{"formula": "BaAgCuCl5", "sg": "C2/c, No. 15", "xc": "r2SCAN+rVV10", "net magnetic moment [μB per atom]": 0.0}
{"formula": "KFeHBP2O9", "sg": "P-1", "xc": "r2SCAN+U", "elastic constant (C44) [GPa]": 50.1, "elastic constant (C55) [GPa]": 45.0, "elastic constant (C66) [GPa]": 46.3, "elastic constant (C14) [GPa]": -13.4, "elastic constant (C15) [GPa]": 1.6, "elastic constant (C16) [GPa]": -2.1}